Computed values

compound  case  theory  remark  isotropic hyperfine coupling constant of ¹⁷⁷Hf [MHz]  axial hyperfine constant b of hafnium-177 with A∥ = a + 2b [MHz]
monoclinic HfO2  defect pair of La incorporated on the Hf sublattice and an O vacancy defect (La_Hf–Vac_O), charge +2, spin 1/2, on the O site with 3 Hf at a mean 2.08 Å, about C1 symmetry, nucleus: Hf with 6 O at 1.98 to 2.13 Å, 2.13 Å from the atom with the most spin  r²SCAN on HSE06 geometries  the isotropic part lacks core polarization  -22.7  -0.27